DFT results

a-In-Si-O (In:Si = 5:1) containing an H_i defect, sample #6, 155 atoms by HISS (remark: a learned potential made the glass; not checked against measurements) -> transition level below conduction band (+1/-1, between each charge's most stable site, counting only the hydride at -1) -0.76 eV, transition level below conduction band (+1/-1, between each charge's most stable site) -0.26 eV
splitting of surface-bound MoO₂Br₂ into adsorbed MoO₂Br and one bromine adatom on the silicon-terminated (110) face of Mo₃Si precovered with 14.8 hydrogen atoms per square nanometer, lateral cell area: 1.35 nm² by harmonic transition-state theory on rev-vdW-DF2 (remark: this method missed its lab check on clean surfaces' barriers; the barrier may be too high, as the path starts above the reactants' lowest state; the layer rearranges into a higher form than its reference, and a lower one may exist; may be too fast, as any rise to the separated fragments isn't counted) -> log10 of the reaction probability per collision from the gas (300 °C, if the layer doesn't block it) 0.0
hydroxylated monoclinic HfO₂ (001) facet with 7.6 μ-OH groups per nm², F atom (in ClF2; bonded to Cl) of reacted ClF3 (split into ClF2 (on Hf and O) and F (on Hf)), at a coverage of 0.95/nm² by r2SCAN on r2SCAN+rVV10 geometries (remark: other products may be lower) -> Bader charge of F (ground state) -0.44 e
Y at an Ti site in a-TiB₂, site-averaged by PBEsol on r2SCAN geometries (remark: not checked against measurements; a learned potential made the glass) -> substitution energy (against bulk Y and bulk Ti) 1.70 eV
m-zirconium dioxide, vacancy-Ca pair (V(O)–Ca(Zr)), charge -1, spin 1/2, on the O site with 3 Zr at a mean 2.09 Å, about C1 symmetry, nucleus: Zr with 6 O at 2.05 to 2.27 Å, 3.48 Å from the atom with the most spin by hybrid DFT (HSE06) (remark: not checked against measurements) -> quadrupole coupling eQVzz/h of ⁹¹Zr -45.8 MHz, field-gradient asymmetry η 0.68
pristine Co(0001), surface Co atom (bonded to 9 Co, and to C of the adsorbate; level with the adsorbate-free surface's top heavy atom; one of 2 alike) beside the adsorbed product of the step ZnEt2 → ZnEt* + Et*, at a coverage of 1.19/nm² by r2SCAN on r2SCAN+rVV10 geometries (remark: the product may have lower forms) -> Bader charge of Co (ground state) 0.10 e, Bader charge of Co (with the core hole, counting its charge) -0.02 e, local spin moment of Co (ground state) 1.80 μB, local spin moment of Co (with the core hole) 0.48 μB
substitutional Cu on the Al site at the Σ5(210)[001] symmetric tilt grain boundary of CsCl-type NiAl, areal solute density 1.36 atoms/nm² by RPBE (remark: not checked against measurements) -> segregation energy from the same sort of site in bulk NiAl (negative if bound) (most stable site) -0.13 eV
Hf₀.₅Zr₀.₅O₂ (orthorhombic, (100) orientation) on SiO₂ (amorphous), Zr atom (bonded to 6 O at 1.99 to 2.26 Å; 2.1 Å from the defect's centre; 4.1 Å into the orthorhombic Hf0.5Zr0.5O2 from the interface) at an O vacancy (charge 0; 5.9 Å into the orthorhombic Hf0.5Zr0.5O2 from the interface) in a stack by HSE06 ΔSCF (remark: atoms' shifts narrowly missed their lab check; one small model of the interface; the alloy is an ordered stand-in) -> core-level Zr 3d binding-energy shift (relative to the same atom without the defect) -0.99 eV